MACE-MPA-0 (machine-learned potential) gives ZrNiSi2 in Cmcm a compression modulus of 151 GPa. r2SCAN+D3(BJ) predicts that monoclinic As2 S3 Sb4 Te1 in No. 8 has a V/N of 26.0 Å³/atom. MS1 predicts that Co2CuNi2Al5 in Amm2 has an electronic DOS in a window of about ±0.2 eV centered on the Fermi energy of 0.392 states/eV per atom. DFT (PBEsol) gives trigonal Cd3 Mg1 Se1 Te3 in No. 156 (under biaxial strain of -1.2% in the (0001) plane) a median of the energy distribution of optical transitions of 4.298 eV, a total energy per atom referenced to zero strain of 2.279 meV/atom and an average of the two in-plane principal stresses (tension taken as positive) of -0.862 GPa.